Simulation summary

CsKLi2Se2 (P4mm)
functional: MACE-MPA-0 (machine-learned potential)
bulk elastic modulus: 15 GPa

PtCo3Si4 (R3)
functional: r²SCAN
bulk elastic modulus: 237 GPa

InGaAl2Sb4 (Cm)
functional: PET-OMAD-S (machine-learned potential)
bulk elastic modulus: 48 GPa

NbNiCo4 (F-43m)
functional: GGA-PBEsol
bulk elastic modulus: 227 GPa

Sc2Pd2LiAu (Amm2)
functional: GGA-PBEsol
bulk elastic modulus: 106 GPa

lanthanum lutetium oxide (P-6m2)
functional: GGA-PBEsol
bulk elastic modulus: 110 GPa

CuIn4 (Pm-3m)
functional: PET-OMat-S (machine-learned potential)
bulk elastic modulus: 36 GPa

TiNbAl (P63/mmc)
functional: GGA-PBEsol
bulk elastic modulus: 147 GPa

NaLiSe2 (P-6m2)
functional: LDA
bulk elastic modulus: 37 GPa

Cu2AgAlS4 (I-42m)
functional: GGA-PBEsol
bulk elastic modulus: 85 GPa

VPd (P4/mmm)
functional: GGA-PBEsol
bulk elastic modulus: 223 GPa

NaCaCoH6 (F-43m)
functional: LDA
bulk elastic modulus: 52 GPa

Sc4Zr2ZnGaC2 (I4/mmm)
functional: PET-MAD-S 1.6 (machine-learned potential)
bulk elastic modulus: 120 GPa

Sc6AgAuIn4 (I4/mmm)
functional: PET-MAD-S 1.6 (machine-learned potential)
bulk elastic modulus: 70 GPa

Ag2SbS3 (Imm2)
functional: r²SCAN
bulk elastic modulus: 35 GPa

BePbN2 (I-42d)
functional: GGA-PBEsol
bulk elastic modulus: 144 GPa